Computed values

DFT-r2SCAN gives CrGa2S4 in P-3m1 (+0.75% biaxial strain in the (0001) plane) a density of states within about 0.2 eV of the Fermi level of 0.512 states/eV per atom, a spin polarisation near the Fermi level of 77.59 % and a largest spin moment on one atom of 3.651 μB. DFT-r2SCAN predicts that W2 Zr3 in I4/mmm has a density of states within about 0.2 eV of the Fermi level of 1.379 states/eV per atom. DFT-r2SCAN predicts that Cr3 Mn1 Sn2 in P4mm has a density of states within about 0.2 eV of the Fermi level of 0.943 states/eV per atom. sX-LDA gives Ga2 Hf1 Pt4 Y1 in P6̄m2 a density of states within about 0.2 eV of the Fermi level of 0.450 states/eV per atom. vdW-DF2 gives Cu3 Si2 Sr1 in P6/mmm a density of states within about 0.2 eV of the Fermi level of 0.474 states/eV per atom. DFT-r2SCAN predicts that Ni1 Pd1 Si2 in P4/mmm has a density of states within about 0.2 eV of the Fermi level of 0.331 states/eV per atom, a mean Fermi velocity of 6.705 10⁵ m/s, a Drude plasma energy (mean over directions) of 6.415 eV, a Drude plasma energy (in the basal plane) of 6.348 eV, a Drude plasma energy (along c) of 6.547 eV and a resistivity times mean free path, ρλ (mean over directions) of 10.32 10⁻¹⁶ Ω m². r²SCAN-L gives Au1 Hf1 Ni1 Ti1 in P4mm (on the lattice of TiTaNiAu) a density of states within about 0.2 eV of the Fermi level of 0.609 states/eV per atom and a mean Fermi velocity of 3.474 10⁵ m/s. rVV10+SOC predicts that S4 Se2 V2 Zr1 in P3̄m1 (-2.25% biaxial strain in the (0001) plane, other dimensions held) has a density of states within about 0.2 eV of the Fermi level of 0.374 states/eV per atom, a largest spin moment on one atom of 1.061 μB and a largest orbital moment on one atom, in size of 0.010 μB. vdW-DF2 predicts that Ga3 Ge4 Zn1 in Imm2 has a density of states within about 0.2 eV of the Fermi level of 0.378 states/eV per atom. optB88-vdW gives Al3 Pd2 Ru1 Zr3 in P6̄2m a density of states within about 0.2 eV of the Fermi level of 0.819 states/eV per atom. PBEsol+U gives Cu1 O2 Sb2 Y2 Zn1 in P4̄m2 a density of states within about 0.2 eV of the Fermi level of 0.148 states/eV per atom. r²SCAN+D3(BJ) gives Au1 C2 S1 Ti4 in P6̄m2 (on the lattice of V4AuC2S) a density of states within about 0.2 eV of the Fermi level of 0.588 states/eV per atom. DFT-r2SCAN gives Al4 Ni1 in R3̄m a density of states within about 0.2 eV of the Fermi level of 0.389 states/eV per atom. DFT-r2SCAN gives Al1 Mo1 Rh6 in P4/mmm a density of states within about 0.2 eV of the Fermi level of 0.586 states/eV per atom. DFT-PBEsol gives Ni2PdZn3 in P4/mmm (on the lattice of Rh2PdZn3) a density of states within about 0.2 eV of the Fermi level of 0.535 states/eV per atom, a Drude plasma energy (mean over directions) of 5.572 eV, a Drude plasma energy (in the basal plane) of 5.710 eV, a Drude plasma energy (along c) of 5.286 eV, a resistivity times mean free path, ρλ (mean over directions) of 9.070 10⁻¹⁶ Ω m² and a resistivity times mean free path, ρλ (in the basal plane) of 8.746 10⁻¹⁶ Ω m². MS1 gives C3 V2 W2 in Imm2 a density of states within about 0.2 eV of the Fermi level of 0.518 states/eV per atom. HSE03 gives Rh1 Y1 in P6₃/mmc a density of states within about 0.2 eV of the Fermi level of 0.413 states/eV per atom and a mean Fermi velocity of 4.324 10⁵ m/s. WC predicts that Ag1 Ge1 Y2 in Amm2 has a density of states within about 0.2 eV of the Fermi level of 0.725 states/eV per atom and a mean Fermi velocity of 2.681 10⁵ m/s. DFT-PBEsol gives Mo1 Sn1 Ti6 in Pm3̄ a density of states within about 0.2 eV of the Fermi level of 1.822 states/eV per atom. revTPSS gives ZrTaAlC in P-3m1 a density of states within about 0.2 eV of the Fermi level of 0.332 states/eV per atom and an energy relative to the P63mc structure of 38.36 meV/atom. r²SCAN+rVV10 predicts that Al3 Ni1 Pt1 Ru1 in P4mm has a density of states within about 0.2 eV of the Fermi level of 0.275 states/eV per atom, a Drude plasma energy (mean over directions) of 5.356 eV, a Drude plasma energy (in the basal plane) of 6.061 eV, a Drude plasma energy (along c) of 3.549 eV, a resistivity times mean free path, ρλ (mean over directions) of 13.11 10⁻¹⁶ Ω m² and a resistivity times mean free path, ρλ (in the basal plane) of 10.07 10⁻¹⁶ Ω m². TPSS gives Al1 Co2 Si1 in Fm3̄m (+1.6% biaxial strain in the (110) plane) a density of states within about 0.2 eV of the Fermi level of 0.287 states/eV per atom, a mean Fermi velocity of 6.175 10⁵ m/s, a spin polarisation near the Fermi level of 61.76 % and a largest spin moment on one atom of 0.633 μB. DFT (LDA) gives Ag3 Mg2 Y1 in P4/mmm a density of states within about 0.2 eV of the Fermi level of 0.519 states/eV per atom. DFT-r2SCAN gives BaCaMg in I4mm (-1% biaxial strain in the (110) plane) a density of states within about 0.2 eV of the Fermi level of 1.032 states/eV per atom, a mean Fermi velocity of 3.432 10⁵ m/s, an energy relative to the unstrained cell of 0.980 meV/atom and a mean in-plane stress, positive in tension of -0.420 GPa.